First-principles data

| Crystal | Symmetry | Functional | Result |
|---|---|---|---|
| LiCaCoF6 | C2/c | GW (G0W0@r2SCAN) | calculated least direct gap 4.18 eV; calculated band gap with spin-orbit coupling 4.18 eV; quasiparticle weight at valence top 0.70; quasiparticle weight at conduction bottom 0.67 |
| La2Pt4Sn3Bi | P-4m2 | r²SCAN | volume 23.4 Å³ per atom |
| La-Pd-In compound LaPdIn₂ | Cmcm | r²SCAN | bulk modulus 77 GPa |
| Zr₆Ba₂PCl₁₇ | I4/m | r2SCAN+rVV10 | mean electron mass 21.00 electron masses |
| La-Zn-Al compound La₃Zn₄Al₄ | Immm | r²SCAN | states at the Fermi level per eV per atom of its element (La 5d) 1.15; states at the Fermi level per eV per atom of its element (La 4f) 0.077; states at the Fermi level per eV per atom of its element (Zn 3d) 0.016; states at the Fermi level per eV per atom of its element (Al 3p) 0.42 |
| Ca-Mg-Pd compound Ca₃MgPd₃ | Cmcm | r²SCAN | mean Bader basin volume (Ca) 15.2 Å³; mean Bader basin volume (Mg) 9.9 Å³; mean Bader basin volume (Pd) 35.1 Å³ |
| Co₂NiSb₆ (cobalt nickel antimonide) | P3̄1m | r²SCAN | mean Bader basin volume (Co) 13.3 Å³; mean Bader basin volume (Ni) 14.5 Å³; mean Bader basin volume (Sb) 24.3 Å³ |
| Fr₂KCrF₆ (francium potassium chromium fluoride) | Fm3̄m | r2SCAN+U | electrons per atom (filled shells, K 3p) 6.0; band centre from the valence band top (filled shells, K 3p) -11.86 eV; electrons per atom (filled shells, Cr 3d) 3.9; band centre from the valence band top (filled shells, Cr 3d) -1.88 eV; electrons per atom (filled shells, F 2p) 5.7; band centre from the valence band top (filled shells, F 2p) -3.21 eV |
| K₂Co(CO₃)₂·4H₂O | P2₁/c | r2SCAN+U+rVV10 | elastic constant (C11) 36.2 GPa; elastic constant (C12) 28.7 GPa; elastic constant (C13) 27.8 GPa; elastic constant (C22) 60.5 GPa; elastic constant (C23) 35.5 GPa; elastic constant (C33) 59.6 GPa |
| RbRa₂Ni₂F₉ (rubidium radium nickel fluoride) | R3m | r2SCAN+U | mean electron mass 11.00 electron masses |
| VW4Mo2 | P-1 | r²SCAN | permittivity at 633 nm (ε1) -0.86; permittivity at 633 nm (ε2) 27 |
| Ca2MnGa3 | Cmcm | r²SCAN | states at the Fermi level 0.30 per eV per atom |